formula; space group; system; method; remark; result
VCu; #129; P = 16 GPa; DFT-HSE06; -; V/N 11.7 A^3/atom
C2Si3; R3m; -; DFT-r2SCAN; -; density of states within about 0.2 eV of the Fermi energy 0.135 states/eV per atom
SrAg6F8; R-3; -; PET-MAD-S 1.6 (machine-learned potential); without LO-TO splitting; highest-frequency Γ mode without LO–TO splitting 377 1/cm
LaLuCu2O2Te2; P4mm; -; PBEsol+U; -; "average ε∞ 9.373; directionally averaged long-wavelength refractive index 3.062"
LuAgSe2; P2/m; -; DFT-PBEsol; -; V/N 24.3 A^3/atom
majindeite (Mg2Mo3O8); -; -; DFT-r2SCAN; "doubtful: the cells may differ in a second way, such as a distortion that only some of them made, so their differences needn't come from the stated change; without LO-TO splitting"; highest-frequency Γ mode without LO–TO splitting 857 1/cm
YRuGa; #187; -; DFT-PBEsol; -; "orientation-averaged ρλ product 10.28 10⁻¹⁶ Ω m²; ρ0λ within the basal plane 8.264 10⁻¹⁶ Ω m²; ρ0λ along c 20.10 10⁻¹⁶ Ω m²; Poisson's ratio (Voigt–Reuss–Hill average) 0.363; polycrystalline longitudinal elastic wave velocity vl 4.598 km s⁻¹; vt (polycrystal) 2.134 km s⁻¹"
Zr4S5Te3; P3m1; -; DFT (LDA); doubtful: it includes the strain energy of another functional's geometry; formation energy from the elements -1.42 eV per atom
VOCl2Br; #12; -; DFT-r2SCAN; doubtful; hole effective mass mh* harmonically averaged over directions 1.309 mₑ
In2GaAlP4; Cm; -; DFT-PBEsol; -; V/N 22.7 A^3/atom
Ga4BSb5; #160; -; DFT-PBEsol; -; V/N 26.3 A^3/atom
Li2YGaTe4; I-4; -; PET-OMat-S (machine-learned potential); -; compression modulus 23 GPa
CsCl-type RhAl; -; uniaxially strained by -1% along [110]; DFT-HSE06; -; V/N 13.0 A^3/atom
In3GaP2Sb2; #8; -; DFT-PBEsol; -; "Voigt–Reuss–Hill shear modulus 26.95 GPa; Young's modulus (Voigt–Reuss–Hill average) 69.45 GPa; highest phonon frequency at q = 0 for the cell used in the calculation 329.2 1/cm; Poisson's ratio (Voigt–Reuss–Hill average) 0.289; hardness (Vickers, empirical estimate) 4.069 GPa; polycrystalline longitudinal elastic wave velocity vl 4.146 km s⁻¹"
Mg2Al2Te4Se; #164; uniaxially strained by -0.5% along [1-100]; r2SCAN+D3(BJ); -; lowest zone-center optical phonon frequency (negative if imaginary) 28.51 1/cm
Ba4BiP3O10; P1; -; HISS; -; computed minimum direct energy gap 4.020 eV
BePb3S4; #12; -; DFT-r2SCAN; without LO-TO splitting; highest-frequency Γ mode without LO–TO splitting 951 1/cm
NbRuAs; #216; -; DFT (LDA); doubtful: the gap is so narrow that the bands may be inverted; electron effective mass m* 0.27 mₑ
NbAs; R3m; on the lattice of ZrAs; DFT-PBEsol; -; "density of states within about 0.2 eV of the Fermi energy 1.026 states/eV per atom; Fermi-surface average of vF 2.948 10⁵ m/s; free-carrier plasma energy averaged over all directions 3.831 eV; unscreened plasma energy in the basal plane 3.781 eV; intraband plasma energy for polarisation parallel to the c axis 3.930 eV; orientation-averaged ρλ product 10.82 10⁻¹⁶ Ω m²"
Na2YKI5Br; #1; -; DFT-HSE06; -; lowest zone-center optical phonon frequency (negative if imaginary) 32.78 1/cm
Ti3Cu; Immm; -; DFT-HSE06; doubtful: it relaxed to a cell whose proportions differ from the given one's by over 8%; lowest zone-center optical phonon frequency (negative if imaginary) 72.20 1/cm
Sr3Sc4O9; #148; -; r2SCAN+rVV10; -; V/N 13.6 A^3/atom
Y2ScInN4; Cmmm; at 2 GPa; DFT (LDA); -; computed band-gap energy 0.74 eV
AgAlSiO4; I-4; -; DFT-r2SCAN; -; formation energy from the elements -2.54 eV per atom
Hf2ZrSe5S; #8; -; mBEEF; -; "hole effective mass mh* harmonically averaged over directions 0.923 mₑ; Hf2ZrS6–Hf2ZrSe6 mixing energy (Cm endmembers as reference) 1.404 meV atom⁻¹"
MgTiCuZn; #216; -; SevenNet-l3i5 (machine-learned potential); -; V/N 15.5 A^3/atom
LiIn2AsTe2; #119; -; r2SCAN+D4; -; formation energy from the elements -0.63 eV per atom
V3Rh2Pt; #123; -; OFR2; -; formation energy from the elements -0.45 eV per atom
Y2Sc2CSn2; #139; -; rVV10; -; V/N 23.5 A^3/atom
LaAuZnGa2; #119; -; DFT-HSE06; -; V/N 20.4 A^3/atom
LiZrPtGa; #216; +4.5% biaxial strain in (001), no Poisson relaxation; DFT (LDA); -; computed minimum direct energy gap 1.476 eV
CaLa2GeN; #123; -; HISS; -; lowest zone-center optical phonon frequency (negative if imaginary) 76.05 1/cm